DFT results

formula, system, theory, remark, vertical transition level for charge +2 to +1 above the VBM of 4H-SiC [eV], energy gained by relaxing the defect in charge state +1 from the geometry of charge state +2 [eV], configuration coordinate displacement ΔQ for the +2/+1 transition [amu^½ Å]
"substitutional silicon defect (Si_C) near the SiO2-on-SiC interface (4H polytype, (1-100) plane)", "at a depth of 5.6 Å in the 4H-SiC from interface 2, site bound to 4 Si", HSE, one site in one model; one charge is only metastable; this method missed its lab check, 0.11, 0.31, 1.3